First-principles data

am-Al2O3 with a surface OH concentration of 7.2 per nm², O atom (in a molecule with no bond to the surface; bonded to H and O; accepting an H bond from O, donating an H bond to O; one of 2 alike) of intact adsorbed H2O2, coverage 0.90 per nm²
functional: r2SCAN ΔSCF on r2SCAN+rVV10 geometries
remark: one small patch, and a learned potential made the glass; the surface is metastable, as it has a lower form
ΔBE_initial(O 1s) vs. substrate peak: 2.06 eV

bare a-InGaZnO4 surface, Hf atom (bonded to 3 N and 5 C, and to O of the surface) of intact adsorbed HfCp(NMe2)3, coverage 0.86 per nm²
functional: PBEsol ΔSCF on r2SCAN+rVV10 geometries
remark: not checked against measurements; one small patch, and a learned potential made the glass; less sure for a transition metal in a compound
Hf 4f7/2 binding energy shift with respect to Hf coordinated by 3 N and 5 C in gas-phase CpHf(NMe2)3: 1.29 eV

trigonal Ta2C (P-3m1), Co diffusion by exchange with a vacancy, on Ta's site, paired with a vacancy of Ta, rich limits set by the pure elements or spontaneous vacancies, ignoring other compounds
functional: optB86b-vdW on r2SCAN geometries
remark: the same calculation in r2SCAN missed its lab check; diffusion in real samples may be far faster
Ta-rich activation energy for diffusion via equilibrium vacancies: 7.69 eV
C-rich activation energy for diffusion via equilibrium vacancies: 6.70 eV

gas-phase dissociation SiEtCl2 → SiCl2 + C2H5
functional: B2GP-PLYP-D3(BJ)//ωB97X-D3(BJ)
remark: not checked against measurements
0 K bond dissociation energy: 1.91 eV

gas-phase reaction GaH(NMe2)2 → Ga(NMe2)2 + H
functional: PBE0-D3(BJ)
initial-state Ga-H bond length for the ligand that is lost: 1.542 Å
total bond order to the leaving ligand (Wiberg-Mayer analysis): 0.93
relaxed bond stiffness (inverse compliance) of the bond being cleaved: 236 N/m
Bader charge of the leaving ligand in the reactant: -0.38 e
electronic bond dissociation energy without fragment relaxation: 352 kJ mol⁻¹

lanthanum-doped wurtzite GaN (33.3% of cation sites), stress-free, one quasi-random Ga32La16N48 cell
functional: r2SCAN+rVV10
density: 6.301 g/cm^3
effective polar-mode frequency perpendicular to the c-axis: 364 cm⁻¹
effective polar phonon frequency along c: 342 cm⁻¹

HI(ads) on a-HfO2, OH site density 6.7 /nm², coverage 0.84 per nm², reacted: split into I (on Hf) and H (on O), 1 I-H bond opened
functional: RPBE-D3//r2SCAN+rVV10
remark: not checked against measurements; one small patch, and a learned potential made the glass; other products may be lower
reaction energy for chemisorption from the gas, with reaction at the surface (negative = exothermic): -1.33 eV

zinc-blende Ge0.5Si0.5, Cd_Ge center
functional: r2SCAN with HSE06 band edges
remark: a charge may not be stable
highest thermodynamically stable charge state: 0.00 e
lowest value of q among the stable charge states: -2 e

P at the Σ7 (0001) twist grain boundary in hcp Ru, one solute atom per 1.33 nm²
functional: DFT (r2SCAN)
remark: not checked against measurements
E_seg^FS (substitutional site in bulk Ru → as-cleaved surface site, negative = bound): -1.88 eV

gaseous AsH2(NCO)⁺, doublet, cation of: (isocyanato)arsine
functional: ωB97X-D3(BJ)
ZPE: 0.803 eV
lowest vibrational frequency in the harmonic approximation: 109 cm⁻¹
harmonic wavenumber of the highest-frequency mode: 2369 cm⁻¹

isolated Ar⁰–Cr⁰ atom pair, lowest electronic state found, head-on collision, by centre-of-mass energy
functional: scalar-relativistic PBE0
remark: not checked against measurements
distance of closest approach at 1000 eV: 0.4777 Å
distance of closest approach at 3000 eV: 0.3176 Å

reactant complex (RC) of the protolysis MoCl4(g) + CH3OH(g) → Mo(CH3O)Cl3(g) + HCl(g), triplet
functional: ωB97M-V//ωB97X-D3(BJ)
remark: not checked against measurements
298 K enthalpy referenced to the isolated reactants: -78.6 kJ mol⁻¹

amorphous SiO2 with 1.4 free OH per nm², etch step (*O)3Si(OH) + H2O(g) → (*O)2Si(OH)2 + *OH (H2O breaking the Si-O back bond), at the Si that starts bonded to O at 1.62, O at 1.64, O at 1.64 and O at 1.66 Å, whose 1.66 Å bond breaks, 1.45 nm² cell
functional: r2SCAN+rVV10
remark: one patch of a glass that a learned potential made; one site of one small amorphous model; other bonds change too; the surface is metastable, as it has a lower form
change Δp in the outward component of the cell's electric dipole moment from the starting surface to the final state with products adsorbed: 0.08 e Å

clean (110) surface of molybdenum in comparison with amorphous SiO2 bearing 4.1 OH per square nanometer, initial uptake of bis(tert-butylimido)bis(dimethylamido)molybdenum after the inhibitor aniline (100 Pa; a layer with a one-molecule gap in each cell wherever it stays), precursor at 10 Pa
functional: transition-state theory on optB88-vdW//r2SCAN+rVV10 (no better than guessing on published processes)
remark: r2SCAN+rVV10 missed its lab check on sticking probabilities; first steps on ideal surfaces, not a film's selectivity; one patch of a glass that a learned potential made; the limits are for a further step that takes 1 s or no time; the slab has a lower form; this approach missed its lab check on selectivity; uptake on Mo(110) is rough; uptake on SiO2 may be too high
lower bound on the uptake rate on Mo(110) relative to that on SiO2 at 250 °C, as log10: -5.1
lower bound on the uptake rate on Mo(110) relative to that on SiO2 at 350 °C, as log10: -8.0
upper bound of log_10(r_Mo(110)/r_SiO2), r = uptake rate, at 250 °C: -0.7
upper bound of log_10(r_Mo(110)/r_SiO2), r = uptake rate, at 350 °C: -2.1

wurtzite Ga0.67Sc0.33N(0001) film sandwiched between N-terminated TaN(111) electrodes under short-circuit conditions, 8 cation planes thick, ordered alloy with zigzag chains of the rarer cation, rock-salt TaN strained to fit the film, abrupt single-domain model
functional: PBEsol on r2SCAN+rVV10 geometries
remark: the same calculation in r2SCAN+rVV10 missed its lab check; the electrode is strained by up to 6.5%; an electrode reconstructed; includes any change in the interface's bonding
change in electron Schottky barrier height on polarization reversal (P away from minus toward the electrode): 0.32 eV

gas-phase dissociative electron attachment e⁻ + iPr → CMe2⁻ + H, parent molecule: isopropyl radical
functional: ωB97M-V//ωB97X-D3(BJ)
remark: not checked against measurements
thermodynamic energy threshold E_thr at 0 K: 4.11 eV

single iodine atom substituted into the copper lattice 2.1 Å beneath the (111) face
functional: BEEF-vdW on rescaled rev-vdW-DF2 geometries
remark: the same calculation in rev-vdW-DF2 missed its lab check on pure metals; metastable, as a structure with a displaced host atom lies over 1 eV lower
I-for-Cu substitutional energy with μ(I) = E(HI, gas) − ½E(H2, gas) and μ(Cu) = E(solid Cu) per atom: 2.30 eV
E_seg (vs. equivalent site 4.1 Å deep, negative when this site is preferred): -0.18 eV

RhI3* on the Si-terminated RhSi(011) surface (MnP structure type, axes b < a < c)
functional: RPBE//rev-vdW-DF2
remark: the same calculation in rev-vdW-DF2 missed its lab check
adsorption energy (negative values indicate binding): -3.49 eV
formation energy with Rh(s), HI(g) and H2(g) as reference states: -2.76 eV

gas-phase reaction Sb(NEt2)3 → Sb(NHEt)(NEt2)2 + C2H4
functional: PBE0-D3(BJ)
remark: not checked against measurements
reaction enthalpy at 298 K: 89.3 kJ mol⁻¹
reaction entropy at 298 K and 1 bar: 172 J/(mol K)

Sc-doped polar orthorhombic (Pca2_1) ZrO2 with Sc on 6.25% of cation sites, compensating vacancies on 1.56% and uncompensated vacancies on 1.56% of the O sites, stress-free, one quasi-random Zr30Sc2O62 cell, uniform polarization reversal through the tetragonal structure
functional: DFT-LDA
remark: the same calculation in r2SCAN+rVV10 missed its lab check; real films switch at far lower fields
intrinsic coercive field for forward switching, from the steepest slope of the energy path: 9.9 MV/cm
intrinsic coercive field for backward switching, from the steepest slope of the energy path: 8.2 MV/cm

KTaO3 (perovskite), (001) film at -3% biaxial strain, space group P4mm, pseudocubic axes a ≤ b
functional: PBEsol on r2SCAN+rVV10 geometries
remark: this method missed its lab check; functionals give different space groups
optical relative permittivity parallel to a: 5.14
ε_∞ (E ∥ b): 5.14
clamped-ion dielectric constant in the c direction: 4.56

Ge-doped, O-deficient polar orthorhombic Pca2_1 Hf0.5Zr0.5O2 with Ge on 3.12% of cation sites and uncompensated vacancies on 3.12% of O sites, stress-free, one quasi-random Zr16Hf15GeO62 cell, uniform polarization reversal with oxygen crossing the cation planes, through Pbcm
functional: HSE06 on r2SCAN+rVV10 geometries
calculated E_g (at the transition state): 3.13 eV

gaseous Rh(OAc), name: (acetato)rhodium
functional: B2GP-PLYP-D3(BJ)//ωB97X-D3(BJ)
remark: the singlet is spin-contaminated, so the true gap may differ much
electronic energy of the singlet state with respect to the triplet state: 0.32 eV

H-covered InP(001)-2×2, neutral As atom on P's site, one H on each dimer, 1.39 nm² cell
functional: r2SCAN+rVV10
mean length of the As atom's bonds to the host (in the top atomic layer (a covered site)): 2.59 Å
mean length of the As atom's bonds to the host (in the top atomic layer (a threefold site next to one anion)): 2.56 Å
⟨d(As–host)⟩ for As in atomic layer 3: 2.67 Å
mean length of the As atom's bonds to the host (in the fifth atomic layer): 2.62 Å
mean length of the As atom's bonds to the host (in the seventh atomic layer): 2.62 Å
mean length of the As atom's bonds to the host (in the ninth atomic layer): 2.61 Å

a-Si3N4 with 4.3 NH2/nm² and 4.3 NH/nm², tetrakis(ethylmethylamido)hafnium adsorbed on a full inhibitor layer of acetic acid (bound by AcOH + NH2* → C2H3O2* + NH3; 4.3 per nm²), 1.16 nm² cell, gas at 10 Pa
functional: transition-state theory on r2SCAN+rVV10
remark: not checked against measurements; crowded by its periodic images; one patch of a glass that a learned potential made; the slab has a lower form; with estimated vibrations
log10 θ_eq of the intact molecule at 250 °C, neglecting reactions: -7.9

polar orthorhombic Hf0.5Zr0.5O2 with Ce substituting for 6.25% of the cations, (111) film at -1% biaxial strain, one quasi-random Hf15Zr15Ce2O64 cell
functional: DFT-LDA
remark: not checked against measurements
ε_r^S (static, mean): 23.5
clamped out-of-plane dielectric constant of the film (static): 24.2
average high-frequency dielectric constant ε_∞: 5.50
static relative permittivity ε_r along the long axis a at constant strain: 20.6
κ along b (static, fixed strain): 25.4
ε_cc(0) at fixed strain, c being the polar axis: 24.5

gaseous VOBr3, name: tribromooxovanadium
functional: ωB97M-V without VV10//ωB97X-D3(BJ)
remark: not checked against measurements
static isotropic electronic polarizability α_iso: 15.6 Å³

indium zinc oxide (amorphous, 5 In per 1 Zn), In atom (with a share of the trapped electrons; neighbours O at 2.14, 2.16, 2.20 and 2.34 Å; nearest metal In at 3.08 Å; 3.84 Å from the defect) at interstitial H (charge -1; as a hydroxyl; nearest metals In at 2.7 Å, In at 2.8 Å, In at 2.8 Å, In at 2.8 Å and In at 2.9 Å)
functional: HSE06 on r2SCAN geometries
remark: such values missed their lab check, which had only other elements; a learned potential made the glass; metals trap two of the electrons, and in HSE06 such forms are almost never as stable as charge +1; includes a lasting rearrangement of the glass
C_Q (e²qQ/h) of ¹¹⁵In: 163 MHz
asymmetry η_Q of the quadrupole coupling tensor: 0.27

the first transition state in the aqueous cleavage of the Si-N bond of Si(NHSiH3)F2-NHSiH3 (a cluster model of silicon nitride) by water (helped by H3PO4), 3 further explicit waters, etchant at 1 mol/L, associative path; at this point: Si-O forms
functional: B3LYP-D4/C-PCM
r(Si–N_leaving): 1.712 Å
magnitude of the imaginary frequency ν‡: 87 cm⁻¹
bond-forming Si–O distance: 2.398 Å
bond angle between the attacking and departing groups: 79 °

gaseous MgO, name: magnesium monoxide
functional: ωB97M-V//ωB97X-D3(BJ)
remark: not checked against measurements; spin-contaminated; not a one-electron transition, so may not be a spectrum's first strong band
E(neutral) − E(anion) with both at the neutral equilibrium geometry: 1.63 eV

the gas-phase dissociation HfCl2Br⁺ → HfCl2 + Br⁺
functional: ωB97M-V//ωB97X-D3(BJ)
remark: not checked against measurements
fragmentation energy at 0 K: 8.26 eV

6-atom Al cluster on the clean buckled-dimer Si(100)-p(2×2) surface, unreacted with the surface
functional: r2SCAN+rVV10
remark: this method missed its lab check; the flat form isn't level
energy of the heaped or upright form less the flat-lying form: 1.31 eV